Calculated properties

DFT-PBEsol run on monoclinic RuLa3Te (space group C2/m, monoclinic), I substituting for Te, 1/6 substitution finished: N(E) within ~0.4 eV of EF = 0.737 states/eV per atom
DFT-PBEsol run on hexagonal NiTb2As2 (space group P6_3/mmc, hexagonal) finished: N(E) within ~0.4 eV of EF = 2.616 states/eV per atom, DOS spin polarization near EF = -88.54 %, largest local magnetic moment (spin contribution) = 5.887 μB
DFT-r2SCAN run on trigonal TiHfGe (space group P31m, trigonal) finished: N(E) within ~0.4 eV of EF = 0.568 states/eV per atom
DFT-r2SCAN run on cubic Pt7Sc (space group Fm-3m, cubic), neutral Sc monovacancy, 32 atoms per supercell finished: N(E) within ~0.4 eV of EF = 0.969 states/eV per atom
DFT-HSE06 run on tetragonal ZnRh6Ir (space group P4/mmm, tetragonal), Ru substituting for Rh (next to 4 Ir and 8 Rh), 1/24 substitution finished: N(E) within ~0.4 eV of EF = 0.635 states/eV per atom
DFT-r2SCAN run on Co3Ag4Cu5 (space group P3m1), Cd substituting for Cu (site 2 of 5), 5% Cd finished: N(E) within ~0.4 eV of EF = 0.462 states/eV per atom, DOS spin polarization near EF = -43.37 %, total spin moment ms of the cell = 22.45 μB, largest local magnetic moment (spin contribution) = 2.066 μB
DFT-HSE06 run on tetragonal VSiSb (space group P4/nmm, tetragonal), Nb substituting for vanadium, 1/8 substitution finished: N(E) within ~0.4 eV of EF = 0.149 states/eV per atom
DFT-r2SCAN run on BaSr3Mg4Ag4 (space group Amm2) finished: N(E) within ~0.4 eV of EF = 0.602 states/eV per atom, formation energy referenced to the I4/mmm phases of BaMgAg and SrMgAg = 2.163 meV/atom
DFT-r2SCAN run on tetragonal Sn3Pt12Ti (space group P4/mmm, tetragonal), Zn substituting for Sn (site 1 of 2), 1/6 substitution finished: N(E) within ~0.4 eV of EF = 0.412 states/eV per atom
DFT (LDA) run on Bi2Te3-type In2Te3 (space group R-3m), Si substituting for In, 1 in 14 finished: N(E) within ~0.4 eV of EF = 0.399 states/eV per atom
r²SCAN+D3(BJ) run on Pt3GaO8 (space group R-3m), Ge substituting for Ga, 1 in 4 finished: N(E) within ~0.4 eV of EF = 0.555 states/eV per atom
DFT-r2SCAN run on triclinic In3Sc3Sb2Te4 (space group P-1, triclinic) finished: N(E) within ~0.4 eV of EF = 0.261 states/eV per atom
DFT-r2SCAN run on rhombohedral Ni4Fe (space group R-3m, rhombohedral) finished: N(E) within ~0.4 eV of EF = 1.002 states/eV per atom, DOS spin polarization near EF = -72.11 %, largest local magnetic moment (spin contribution) = 2.888 μB
SOGGA run on trigonal Zn8RuMg3 (space group P3m1, trigonal), Cd substituting for Mg (next to 1 Mg, 3 Ru and 12 Zn), 1/9 substitution finished: N(E) within ~0.4 eV of EF = 0.248 states/eV per atom
DFT-PBEsol run on orthorhombic Co8NbTa2Ti (space group Pmm2, orthorhombic), neutral Ti-on-Ta antisite defect (next to 12 Co, 2 Ta and 2 Ti), 24 atoms per supercell finished: N(E) within ~0.4 eV of EF = 1.426 states/eV per atom, DOS spin polarization near EF = -10.44 %, total spin moment ms of the cell = 5.192 μB, largest local magnetic moment (spin contribution) = 0.367 μB
DFT-r2SCAN run on Co3Pd2 (space group P63/mmc), In substituting for Pd, 6.25% In finished: N(E) within ~0.4 eV of EF = 0.735 states/eV per atom, DOS spin polarization near EF = -63.18 %, total spin moment ms of the cell = 50.31 μB, largest local magnetic moment (spin contribution) = 2.158 μB
DFT (LDA) run on trigonal PtZrHfTe6 (space group P3m1, trigonal) finished: N(E) within ~0.4 eV of EF = 0.308 states/eV per atom
DFT-PBEsol run on monoclinic La4SbP2Se (space group P2/m, monoclinic) finished: N(E) within ~0.4 eV of EF = 0.313 states/eV per atom
DFT-PBEsol run on Pt4Ni (space group I4/m) finished: N(E) within ~0.4 eV of EF = 1.552 states/eV per atom, DOS spin polarization near EF = -16.36 %, largest local magnetic moment (spin contribution) = 0.567 μB
rMS-RPBEl run on Ni4Au2Si7 (space group C2/m) finished: N(E) within ~0.4 eV of EF = 0.187 states/eV per atom
MS1 run on tetragonal Zr5Te4 (space group I4/m, tetragonal), Ca substituting for Zr (12-fold site), 1/15 substitution finished: N(E) within ~0.4 eV of EF = 0.673 states/eV per atom
DFT-r2SCAN run on hexagonal GaCo2Hf (space group P6_3/mmc, hexagonal) finished: N(E) within ~0.4 eV of EF = 1.117 states/eV per atom
HSEsol run on tetragonal InNbTa (space group I4mm, tetragonal) finished: N(E) within ~0.4 eV of EF = 0.581 states/eV per atom
DFT-r2SCAN run on AuCu5Zn2 (space group Pbam), neutral Zn vacancy, 32-atom cell finished: N(E) within ~0.4 eV of EF = 0.285 states/eV per atom